DFT results

* ordered Zn0.5Cd0.5O (P-4m2, No. 115): PBE0 (remark: doubtful: it includes the strain energy of another functional's geometry) enthalpy of mixing ΔH_mix from the F-43m end members CdO and ZnO 26.54 meV/atom